## second TS of F⁻-induced Ti–O bond scission in aqueous Ti(OH)3-OTi(OH)3 (a molecular model of TiO2), 6 further explicit waters, etchant at 1 mol/L, a path on which the metal first binds the new group; at this point: Ti-O breaks
B3LYP-D4/C-PCM results
Ti-O bond distance (bond to the leaving group): 2.793 Å
magnitude of the imaginary vibrational frequency: 78 1/cm